First-principles data

1. a-SiO₂ with a surface OH coverage of 4.1 per nm², reaction [C2F3O2]* + Ru(tmm)(CO)3 → [C2F3O2]Ru(tmm)(CO)2* + CO (Ru(tmm)(CO)3 = tricarbonyl(trimethylenemethane)ruthenium) at a full inhibitor layer of CF3COOH (bound by CF3COOH + OH* → C2O2F3* + H2O; 3.4 per nm²), less one molecule per cell,, slab cell with a surface area of 1.45 nm²: r²SCAN+rVV10 (remark: an unconfirmed saddle; one patch of a glass that a learned potential made; the slab has a lower form) Bader charge of the reacting O atom at the transition state -1.22 e, Bader charge of the reacting Ru atom at the transition state 0.84 e, Bader charge of the reacting C atom at the transition state 1.19 e
2. a-Al₂O₃ with a surface OH coverage of 7.2 per nm², reaction O-H* + HfCl4 → O-HfCl3* + HCl at a full inhibitor layer of ethanol (bound by EtOH + OH* → C2H5O* + H2O; 5.4 per nm²), slab cell with a surface area of 1.11 nm²: r²SCAN+rVV10 (remark: one patch of a glass that a learned potential made; the slab has a lower form) Bader charge of the reacting O atom at the transition state -1.61 e, Bader charge of the reacting H atom at the transition state 0.35 e, Bader charge of the reacting Hf atom at the transition state 2.52 e, Bader charge of the reacting Cl atom at the transition state -0.37 e
3. amorphous HfO2 with 6.7 OH per nm², reaction O-H* + Ti(NMe2)4 → O-Ti(NMe2)3* + HNMe2 (Ti(NMe2)4 = tetrakis(dimethylamido)titanium), 1.19 nm² cell: r²SCAN+rVV10 (remark: one patch of a glass that a learned potential made; other bonds change too) Bader charge of the reacting O atom at the transition state -1.32 e, Bader charge of the reacting H atom at the transition state 0.57 e, Bader charge of the reacting Ti atom at the transition state 2.14 e, Bader charge of the reacting N atom at the transition state -1.20 e